DFT results

| compound | space group | system | theory | remark | result |
|---|---|---|---|---|---|
| Nd3Si6N11 | P2_1/c | - | DFT (r2SCAN) | - | mean atomic volume 12.2 Å3/atom |
| Ga3CdHgAs3Se2 | Cc | - | DFT (r2SCAN) | - | bulk modulus B 61 GPa |
| N2H8CsAgZn4F12 | Pm | - | derived from HSE06, and from the study of self-trapping (r2SCAN, with the carrier's self-interaction removed), with any spin-orbit correction | - | calculated bandgap with any SOC correction, minus the depth of the hole polaron level 0.96 eV |
| PdMo | P4/nmm | without spin polarization | DFT (r2SCAN) | - | mean atomic volume 15.1 Å3/atom |
| TcZr7Pb8O23F | P1 | - | DFT (r2SCAN) | with spin-orbit coupling | formation energy with respect to competing phases 78 meV per atom |
| Ca2Mg3ZnAs2P2 | Pm | - | DFT (r2SCAN) | - | E_f -1.06 eV atom⁻¹ |
| Ni25Bi15S16 | Pm | - | r2SCAN+rVV10 | - | net spin moment 0.00 Bohr magnetons per atom |
| Ti6CsSb8 | P6/mmm | - | r2SCAN+rVV10 | - | mean surface energy of the equilibrium morphology 0.56 J/m2; percentage of total facet area from the dominant form in the equilibrium morphology 59 %; Wulff shape flatness 3.18; equilibrium crystal shape (ECS) elongation 1; sphericity of the Wulff shape 0.75; formation energy E_f of 5 nm NPs -0.388 eV atom⁻¹ |